unsupported (101) nanosheet comprising 8 cationic layers of orthorhombic Pca21-HfO2, polar c axis, 3 O replaced with F (2 F per O) on each face of a 36 Å² surface cell by r2SCAN+rVV10 (remark: not checked against measurements; it may have no barrier to the lower form; only metastable) => E_vac at the face with positive polarisation charge referenced to E_vac at the face with negative polarisation charge -1.59 eV, ionisation potential shift relative to the clean slab (measured from the bulk valence band maximum, averaged over the two faces) 2.90 eV
unsupported (101) nanosheet comprising 8 cationic layers of orthorhombic Pca21-Hf0.5Zr0.5O2, polarization along c, alternating Hf and Zr planes, 2 O per 37 Å² cell on each surface replaced by 2 F each by LDA on r2SCAN+rVV10 geometries (remark: not checked against measurements; it may have no barrier to the lower form; only metastable) => E_vac at the face with positive polarisation charge referenced to E_vac at the face with negative polarisation charge -1.67 eV
a free-standing (011) film of 8 cation layers cut from polar orthorhombic (Pca21) ZrO2, polar axis c, at +3% biaxial strain, with 1 × (OH⁻ added on the positive face and H⁺ added on the negative face) per 40 Å² cell by LDA on r2SCAN+rVV10 geometries (remark: not checked against measurements; sensitive to the arrangement of H) => E_vac at the face with positive polarisation charge referenced to E_vac at the face with negative polarisation charge 1.49 eV